Computed values

crystal & symmetry & case & theory & remark & result \\
\hline
VZrHfS6 & Cm & alternating spin-up and spin-down (110) planes & rVV10 & - & magnetic moment 0.0 μB/atom \\
Cd3Be3SeTe5 & P3m1 & - & DFT-PBEsol & - & volume per atom 27 Å³ per atom \\
ordered In0.75Ga0.25P0.25As0.75 & P3m1 & under biaxial strain of +0.75% in the (0001) plane & rMS-RPBEl & - & total energy per atom referenced to zero strain 1.205 meV atom⁻¹; average in-plane stress (tensile positive) 0.914 GPa \\
C2H7ClN4O4S & P-1 & - & DFT (LDA) & doubtful: it includes the strain energy of another functional's geometry & formation energy from the elements -0.5 eV per atom \\
WHfB2 & Amm2 & - & PET-OMat-S (machine-learned potential) & without LO-TO splitting & highest Γ-point phonon frequency 603 cm^-1 \\
Pt3MoS8 & C2/m & - & PBEsol+DMFT & not the ground state & largest long-lived d-shell local moment in the paramagnetic state 1.610 μB; maximum short-time (τ = 0) d-shell moment 2.265 μB \\
NiMn5Fe6 & Immm & - & DFT-PBEsol & doubtful & average DOS within approximately ±0.4 eV of the Fermi level 1.198 states/eV per atom; spin polarization P close to the Fermi level -15.62 %; modulus of rigidity (Hill average) 145.7 GPa; isotropic Young's modulus in the Voigt–Reuss–Hill (VRH) scheme 358.2 GPa; largest atomic spin magnetic moment 1.744 μB; Poisson's ratio (Voigt–Reuss–Hill average) 0.229 \\
Sb2S2Se & R-3m & - & SCAN & - & m_e* 0.19 mₑ \\